Simulation summary

Compound & Case & Method & Remark & Molecular adsorption energy (negative if bound) [eV] \\
\hline
a-Al2O3 with a surface OH coverage of 7.2 per nm² & SiCl4 adsorbed, in-plane cell area 1.11 nm² & r²SCAN+rVV10 & not checked against measurements; includes a surface proton's move; one patch of a glass that a learned potential made; the slab has a lower form & -0.92 \\
a-SiO2 with a surface OH coverage of 4.1 per nm² & Mo(CO)6 adsorbed on a full inhibitor layer of 2,2,6,6-tetramethyl-3,5-heptanedione (enol) (bound by Hthd + OH* → C11H19O2* + H2O; 1.4 per nm²), less one molecule per cell,, in-plane cell area 1.45 nm² & ωB97M-V//r²SCAN+rVV10 & not checked against measurements; one patch of a glass that a learned potential made; the slab has a lower form & -0.89 \\
clean W(110) surface & MoF6 adsorbed on a full inhibitor layer of aniline (bound by aniline → C6H6N* + ½ H2; 2.0 per nm²), in-plane cell area 1.48 nm² & rev-vdW-DF2//r²SCAN+rVV10 & not checked against measurements & -3.64 \\
bare Ru(0001) & tetrakis(tert-butoxo)hafnium adsorbed on a full inhibitor layer of butanal (bound by butanal → C4H7O* + ½ H2; 3.8 per nm²), less one molecule per cell,, 1.57 nm² cell & optB88-vdW//r²SCAN+rVV10 & not checked against measurements; the inhibitors move aside, over an unknown barrier & -1.57 \\
amorphous HfO2 with 6.7 OH per nm² & HfCl4 adsorbed on a full inhibitor layer of acetic acid (bound by AcOH + OH* → C2H3O2* + H2O; 6.7 per nm²), less one molecule per cell,, 1.19 nm² cell & optB88-vdW//r²SCAN+rVV10 & not checked against measurements; one patch of a glass that a learned potential made & -1.65 \\
clean TiN(100) & HfI4 adsorbed, in-plane cell area 1.16 nm² & RPBE//r²SCAN+rVV10 & not checked against measurements & -1.33 \\
a-Si3N4 slab terminated by NH2 (4.3 nm⁻²) and NH (4.3 nm⁻²) & pyrrole adsorbed, in-plane cell area 1.16 nm² & HSE06-D3(BJ)//r²SCAN+rVV10 & not checked against measurements; one patch of a glass that a learned potential made; the slab has a lower form & -0.86 \\
clean Mo(110) surface & MoCl5 adsorbed, in-plane cell area 1.12 nm² & optB88-vdW//r²SCAN+rVV10 & not checked against measurements; a lower, reacted state exists; its electronic state is in doubt & -6.23 \\